First-principles data

r2SCAN+rVV10 predicts that wurtzite Al0.75Sc0.25N with Lu on 12.5% of the cation sites (stress-free, one quasi-random Al30Sc12Lu6N48 cell, lowest unconstrained path found for polarization reversal in 48 formula units) has a volume per cation site (at the transition state) of 23.83 Å³, a c/a ratio (at the transition state) of 1.474 and a theoretical band gap (at the transition state) of 2.8 eV.

r2SCAN+rVV10 predicts that Ga0.75Sc0.25N in the NaCl (B1) structure containing 8.33% yttrium on the metal sites (fully relaxed Ga32Sc12Y4N48 supercell, one special quasi-random structure) has a volume per cation site of 20.75 Å³.

r2SCAN+rVV10 predicts that polar orthorhombic ZrO2 (space group 29) with cation-site Sc at 6.25% and compensating O vacancies on 1.56% of the O sublattice ((001) film, -3% biaxial strain, one Zr30Sc2O63 SQS) has a volume per cation site of 32.56 Å³, a mean polar displacement of the anions from their fluorite sites of 0.294 Å and a mean in-plane stress (positive if tensile) of -14.8 GPa.

r2SCAN+rVV10 gives Sn-doped tetragonal ZrO2 (P42/nmc) with 25% of the cation sites substituted (fully relaxed Zr24Sn8O64 supercell, one special quasi-random structure) (remark: the tetragonal cell is distorted, and is tetragonal only on average) a volume per cation site of 34.20 Å³.

r2SCAN+rVV10 predicts that GaN:Sc (25 cat%), layered hexagonal structure with the layers fixed flat (fully relaxed Ga36Sc12N48 supercell, one special quasi-random structure) has a volume per cation site of 23.07 Å³ and a c/a ratio of 1.339.

r2SCAN+rVV10 predicts that V-doped polar orthorhombic (Pca2_1) HfO2 with V on 12.5% of the cation sites and compensating vacancies on 3.12% of the cation sites (zero stress, single Hf27V4O64 SQS, lowest-energy unconstrained switching path found, 32 f.u. reversed) has a volume per cation site (at the transition state) of 33.96 Å³ and a theoretical band gap (at the transition state) of 1.9 eV.

r2SCAN+rVV10 gives layer-ordered wurtzite GaN with Sc on 50% of cation sites, all in every second (0001) cation layer (fully relaxed Ga24Sc24N48 supercell) a volume per cation site of 25.60 Å³, a c/a ratio of 1.556 and a mean internal parameter u of 0.3898.

r2SCAN+rVV10 gives ZrO2 (polar orthorhombic, Pca2_1) co-doped with La on 6.25% and Si on 3.12% of cation sites, with charge-compensating vacancies on 1.56% of the O sublattice (zero stress, single Zr29La2SiO63 SQS, lowest-energy unconstrained switching path found, 32 f.u. reversed) a volume per cation site (at the transition state) of 34.52 Å³ and a theoretical band gap (at the transition state) of 4.0 eV.

r2SCAN+rVV10 gives Mo-doped polar orthorhombic (Pca2_1) HfO2 with Mo on 6.25% of the cation sites and compensating vacancies on 3.12% of the cation sites (zero external stress, single Hf29Mo2O64 SQS cell, concerted ferroelectric switching via tetragonal geometry) (remark: the tetragonal structure is distorted) a volume per cation site (at the transition state) of 33.48 Å³ and a theoretical band gap (at the transition state) of 2.1 eV.

r2SCAN+rVV10 predicts that polar orthorhombic (Pca21) Hf0.5Zr0.5O2 with Ce on 6.25% of the cation sites ((111) film at -1% biaxial strain, one quasi-random Hf15Zr15Ce2O64 cell, uniform polarization reversal with oxygen crossing the cation planes, through Pbcm) has a volume per cation site (at the transition state) of 33.05 Å³ and a theoretical band gap (at the transition state) of 2.4 eV.

r2SCAN+rVV10 gives Pca2₁ Hf0.5Zr0.5O2 with Gd on 12.5% and Ta on 12.5% of the cation sites (no applied stress, Hf12Zr12Gd4Ta4O64 quasirandom supercell (one configuration), homogeneous reversal via polar-spacer layer interchange) (remark: another path to the same state is lower; 4f levels left out) a volume per cation site (at the transition state) of 36.25 Å³ and a theoretical band gap (at the transition state) of 4.6 eV.

r2SCAN+rVV10 gives non-polar orthorhombic (Pbcn) Hf0.5Zr0.5O2 with Ta on 3.12% of the cation sites and N on 1.56% of the anion sites (stress-free, one quasi-random Zr16Hf15TaO63N cell) a volume per cation site of 36.60 Å³.

r2SCAN+rVV10 predicts that wurtzite Al0.67Sc0.33N with Y on 4.17% of the cation sites (stress-free, one quasi-random Al30Sc16Y2N48 cell) has a volume per cation site of 23.52 Å³, a c/a ratio of 1.517 and a mean internal parameter u of 0.3981.

r2SCAN+rVV10 gives Si-doped tetragonal ZrO2 (P42/nmc) with 6.25% of the cation sites substituted (lattice-matched to the polar phase's (111) plane under 0% biaxial strain, own minimum-energy orientation, cation disorder from a single Zr30Si2O64 SQS) a volume per cation site of 33.67 Å³ and a mean in-plane stress (positive if tensile) of 1.6 GPa.

r2SCAN+rVV10 gives AlN (wurtzite), Zn content 16.7% and Hf content 16.7% of cation sites ((0001) film, -3% biaxial strain, one Al32Zn8Hf8N48 SQS) a volume per cation site of 21.82 Å³, a c/a ratio of 1.664, a mean internal parameter u of 0.3749 and a mean in-plane stress (positive if tensile) of -11.6 GPa.

r2SCAN+rVV10 gives h-BN-like bulk AlN (layers kept flat) with 16.7 cat.% B overall and alternating B-containing and B-free basal planes (fully relaxed Al40B8N48 supercell) a volume per cation site of 18.75 Å³ and a c/a ratio of 1.319.

r2SCAN+rVV10 gives antipolar Pbca ZrO2 co-doped with 3.12% Al on the cation sublattice and 1.56% F on the anion sublattice (fully relaxed Zr31AlO63F supercell, one special quasi-random structure) a volume per cation site of 33.49 Å³.

r2SCAN+rVV10 predicts that wurtzite ZnO with Mg on 75% of the cation sites (stress-free, one quasi-random Mg36Zn12O48 cell) has a volume per cation site of 23.43 Å³, a c/a ratio of 1.558 and a mean internal parameter u of 0.3897.

r2SCAN+rVV10 gives tetragonal (P42/nmc) Hf0.5Zr0.5O2 with Er on 6.25% of the cation sites and compensating vacancies on 1.56% of the O sites (clamped to the polar phase's (001) plane at +2% biaxial strain, in its own lowest orientation, one quasi-random Hf15Zr15Er2O63 cell) (remark: the tetragonal cell is distorted, and is tetragonal only on average) a volume per cation site of 35.19 Å³ and a mean in-plane stress (positive if tensile) of 0.1 GPa.

r2SCAN+rVV10 predicts that Pca2_1 ZrO2:Si with 3.12% Si on the cation sublattice and 1.56% uncompensated O vacancies on the O sublattice (zero stress, single Zr31SiO63 SQS, lowest-energy unconstrained switching path found, 32 f.u. reversed) (remark: the saddle is unconfirmed) has a volume per cation site (at the transition state) of 33.70 Å³ and a theoretical band gap (at the transition state) of 1.4 eV.

r2SCAN+rVV10 predicts that Al0.67Sc0.33N (wurtzite), Ca content 4.17% and Si content 4.17% of cation sites (fully relaxed Al28Sc16Si2Ca2N48 supercell, one special quasi-random structure) has a volume per cation site of 23.43 Å³, a c/a ratio of 1.535 and a mean internal parameter u of 0.3940.

r2SCAN+rVV10 gives polar orthorhombic (Pca21) ZrO2 with In on 12.5% of the cation sites and Ta on 12.5% of the cation sites (stress-free, one quasi-random Zr24In4Ta4O64 cell, uniform polarization reversal with oxygen crossing the cation planes, through Pbcm) a volume per cation site (at the transition state) of 32.96 Å³ and a theoretical band gap (at the transition state) of 4.1 eV.

r2SCAN+rVV10 gives polar orthorhombic Hf0.5Zr0.5O2 (space group 29) with cation-site Ga at 6.25% and compensating O vacancies on 1.56% of the O sublattice ((001) film, -2% biaxial strain, one Hf15Zr15Ga2O63 SQS) a volume per cation site of 32.43 Å³, a mean polar displacement of the anions from their fluorite sites of 0.262 Å and a mean in-plane stress (positive if tensile) of -9.5 GPa.

r2SCAN+rVV10 predicts that GaN in the NaCl (B1) structure containing 25% ytterbium on the metal sites (fully relaxed Ga36Yb12N48 supercell, one special quasi-random structure) has a volume per cation site of 21.38 Å³.

r2SCAN+rVV10 predicts that antipolar orthorhombic (Pbca) Hf0.5Zr0.5O2 doped with 3.12 cat.% Ca, charge-compensated by oxygen vacancies on 1.56% of the O sites (lattice-matched to the polar phase's (111) plane under -1% biaxial strain, own minimum-energy orientation, cation disorder from a single Zr16Hf15CaO63 SQS) has a volume per cation site of 33.21 Å³ and a mean in-plane stress (positive if tensile) of -2.8 GPa.

r2SCAN+rVV10 predicts that polar orthorhombic (Pca21) HfO2 with Dy on 6.25% of the cation sites and compensating vacancies on 1.56% of the O sites (stress-free, one quasi-random Hf30Dy2O63 cell, lowest unconstrained path found for polarization reversal in 32 formula units) (remark: 4f levels left out) has a volume per cation site (at the transition state) of 33.20 Å³ and a theoretical band gap (at the transition state) of 3.9 eV.

r2SCAN+rVV10 gives tetragonal (P42/nmc) ZrO2 with Gd on 6.25% of the cation sites and compensating vacancies on 1.56% of the O sites (clamped to the polar phase's (001) plane at +2% biaxial strain, in its own lowest orientation, one quasi-random Zr30Gd2O63 cell) (remark: the tetragonal cell is distorted, and is tetragonal only on average) a volume per cation site of 35.55 Å³ and a mean in-plane stress (positive if tensile) of 4.2 GPa.

r2SCAN+rVV10 predicts that HfO2:Ti (Pca2₁, Ti on 6.25% of cation sites) ((001) film, -1% biaxial strain, one Hf30Ti2O64 SQS) has a volume per cation site of 32.37 Å³, a mean polar displacement of the anions from their fluorite sites of 0.294 Å and a mean in-plane stress (positive if tensile) of -5.0 GPa.

r2SCAN+rVV10 predicts that Al0.75Sc0.25N:Lu (8.33 cat%), layered hexagonal structure with the layers fixed flat (fully relaxed Al32Sc12Lu4N48 supercell, one special quasi-random structure) has a volume per cation site of 22.18 Å³ and a c/a ratio of 1.254.

r2SCAN+rVV10 predicts that Lu-substituted wurtzite AlN (33.3% cation-site substitution) ((0001) layer under equibiaxial strain of -2%, one Al32Lu16N48 special quasi-random cell, domain-wall-free polarity inversion through the h-BN-like layered structure) has a volume per cation site (at the transition state) of 22.31 Å³, a c/a ratio (at the transition state) of 1.507 and a theoretical band gap (at the transition state) of 2.2 eV.

r2SCAN+rVV10 predicts that AlN:Gd (16.7 cat%), layered hexagonal structure with the layers fixed flat (in-plane cell vectors of the wurtzite phase's (0001) plane scaled by +2% biaxial strain, one special quasi-random Al40Gd8N48 cell) has a volume per cation site of 21.65 Å³, a c/a ratio of 1.402 and a mean in-plane stress (positive if tensile) of -13.8 GPa.

r2SCAN+rVV10 gives Pca21-phase ZrO2 in which Ce fills adjacent cation planes normal to b in turn, on 12.5% of the cation sites (fully relaxed Zr28Ce4O64 supercell) a volume per cation site of 34.87 Å³ and a mean polar displacement of the anions from their fluorite sites of 0.257 Å.